Simulation summary

Compound  Symmetry  Case  Method  Remark  Principal ²³Na hyperfine coupling constant (smallest in magnitude) [MHz]  Intermediate-magnitude principal value of the ²³Na hyperfine tensor [MHz]  ²³Na HFC principal value Ai (largest in magnitude) [MHz]
alpha-quartz SiO2  P3221, #154  (Na_i–B_Si) defect complex, charge -1, spin 1/2, about C1 symmetry, nucleus: Na with 6 O at 2.14 to 2.49 Å, part of the defect, 3.02 Å from the atom with the most spin  HSE  this charge is never the stable one; the isotropic part lacks core polarization  5.07  5.47  6.88
Mg1 O1  Fm-3m, #225  (Na_Mg–Li_Mg) defect complex, charge 0, spin 1, about C2v symmetry, nucleus: Na with 6 O at 2.20 to 2.27 Å, part of the defect, 2.27 Å from the atom with the most spin  HSE  HSE06, which gave the structure, may spread the hole too far; the isotropic part lacks core polarization  -2.11  -3.18  -5.84